DFT results

Formula & Case & Functional & Remark & Result \\
\hline
aniline adsorbed on hydroxylated α-Al2O3(0001), with 15.3 bridging OH per nm² & not dissociated, surface concentration 0.73E14 cm-2 & RPA+rSE@PBEsol//r2SCAN+rVV10 & not checked against measurements & adsorption energy (negative if bound) -0.64 eV \\
SiCl4 adsorbed on GaN(0001), with OH on three in four of the top Ga atoms and H2O on the rest & coverage 0.95 per nm², intact & RPA+rSE@PBEsol//r2SCAN+rVV10 & not checked against measurements; probably bound too strongly, as single excitations are large; partly dissociated, with a bond stretched by over 18%; the slab has an unscreened polarization field; the surface is metastable, as it has a lower form; at best metastable, as a reacted form is lower in r2SCAN+rVV10; a bond of the surface opens & adsorption energy (negative if bound) -0.53 eV \\
CO adsorbed on bare Pt(111) & coverage 0.94 per nm², intact & RPA@PBEsol//r2SCAN+rVV10 & - & adsorption energy (negative if bound) -1.28 eV \\
Zr(NEtMe)4 adsorbed on Si(100)-(2×1), with one H on each dimer atom & coverage 0.42 per nm², intact & ωB97M-V//r2SCAN+rVV10 & not checked against measurements & adsorption energy (negative if bound) -0.88 eV \\
atomic F adsorbed on Mo(321) & - & RPBE//rev-vdW-DF2 & the same calculation in rev-vdW-DF2 missed its lab check & adsorption energy (negative if bound) -5.36 eV; formation energy (against HF(g) and H2(g)) -1.68 eV \\
H$_{2}$O on the fully Ge–H terminated Ge(110) surface & not dissociated, surface concentration 0.74E14 cm-2 & RPBE-D3//r2SCAN+rVV10 & not checked against measurements & adsorption energy (negative if bound) -0.13 eV \\
bare m-HfO$_{2}$(001) with adsorbed TiCl$_{4}$ & not dissociated, surface concentration 0.95E14 cm-2 & r2SCAN+rVV10 & not checked against measurements; the surface is metastable, as it has a lower form; at best metastable, as a reacted form is lower in r2SCAN+rVV10 & adsorption energy (negative if bound) -3.00 eV \\
SiHCl3 adsorbed on amorphous SiO2 with 4.1 Si-CH3 per nm² & coverage 0.69 per nm², intact & rev-vdW-DF2//r2SCAN+rVV10 & not checked against measurements; one small patch, and a learned potential made the glass & adsorption energy (negative if bound) -0.42 eV \\
C$_{2}$H$_{4}$ on wurtzite-type ZnO(10-10) bearing 3.0 singly coordinated OH, 3.0 bridging OH and 3.0 molecular H$_{2}$O per nm² & not dissociated, surface concentration 0.75E14 cm-2 & HSE06-D3//r2SCAN+rVV10 & not checked against measurements & adsorption energy (negative if bound) -0.33 eV \\
SiH2Cl2 adsorbed on hydroxylated hexagonal La2O3(0001), with 10.0 OH per nm² & coverage 0.83 per nm², intact & HSE06-D3//r2SCAN+rVV10 & not checked against measurements; partly dissociated, with a bond stretched by over 18%; one of several forms of this termination; the surface is metastable, as it has a lower form; at best metastable, as a reacted form is lower in r2SCAN+rVV10; a bond of the surface opens & adsorption energy (negative if bound) -2.31 eV \\
BF$_{3}$ adsorbed on a freestanding MoS$_{2}$ monolayer with one S vacancy per 16 top-layer S sites & not dissociated, surface concentration 0.72E14 cm-2 & rev-vdW-DF2//r2SCAN+rVV10 & not checked against measurements & adsorption energy (negative if bound) -0.20 eV \\
tBuNH2 adsorbed on bare Cu(111) & not dissociated, surface concentration 1.14E14 cm-2 & r2SCAN+rVV10 & this method missed its lab check & adsorption energy (negative if bound) -1.10 eV \\
Ti(N(CH3)2)4 adsorbed on Si/Ti-terminated C54-TiSi2(131) (axes a < b < c) & - & r2SCAN+rVV10//rev-vdW-DF2 & the same calculation in rev-vdW-DF2 missed its lab check; some starts fell apart, so it may be short-lived & adsorption energy (negative if bound) -3.10 eV; formation energy (against Ti(s), CH4(g), NH3(g) and H2(g)) 3.58 eV \\
TiCl$_{4}$ on clean TiN(100) & not dissociated, surface concentration 0.86E14 cm-2 & rev-vdW-DF2 & the same calculation in r2SCAN+rVV10 missed its lab check & adsorption energy (negative if bound) -3.85 eV \\
Ru(0001) with adsorbed SiCl$_{4}$ & - & rev-vdW-DF2 & this method missed its lab check & adsorption energy (negative if bound) -0.60 eV; formation energy (against HCl(g), SiH4(g) and H2(g)) -3.76 eV \\
atomic F adsorbed on fluorinated rutile TiO2(110), with 5.2 terminal F and 5.2 bridging F per nm² & surface concentration 0.87E14 cm-2 & RPBE-D3//r2SCAN+rVV10 & not checked against measurements; depends on the slab's thickness; the surface is metastable, as it has a lower form; a bond of the surface opens & adsorption energy (negative if bound) -2.16 eV; adsorption energy (against half a free F2 molecule) -1.18 eV \\
Ru(EtCp)2 adsorbed on β-Si3N4(0001) with 6.0 F and 6.0 NH per nm² & not dissociated, surface concentration 0.67E14 cm-2 & rev-vdW-DF2//r2SCAN+rVV10 & not checked against measurements & adsorption energy (negative if bound) -0.62 eV \\
OH adsorbed on hydroxylated β-Ga2O3(010), with 5.8 terminal OH and 5.8 bridging OH per nm² & not dissociated, surface concentration 0.73E14 cm-2 & HSE06-D3//r2SCAN+rVV10 & not checked against measurements & adsorption energy (negative if bound) -0.75 eV \\
CH3Cl adsorbed on Ni-terminated δ-Ni2Si(100) (axes b < a < c) & - & optB88-vdW//rev-vdW-DF2 & the same calculation in rev-vdW-DF2 missed its lab check & adsorption energy (negative if bound) -0.80 eV; formation energy (against CH4(g), HCl(g) and H2(g)) 0.03 eV \\
MeSH adsorbed on bare Rh(111) & not dissociated, surface concentration 1.01E14 cm-2 & r2SCAN+rVV10 & this method missed its lab check; at best metastable, as a reacted form is lower in r2SCAN+rVV10 & adsorption energy (negative if bound) -1.67 eV \\
SiHI$_{3}$ adsorbed on the (111) facet of CoSi$_{2}$ with Si as the terminating layer & - & optB88-vdW//rev-vdW-DF2 & the same calculation in rev-vdW-DF2 missed its lab check & adsorption energy (negative if bound) -0.80 eV; formation energy (against HI(g), SiH4(g) and H2(g)) -2.86 eV \\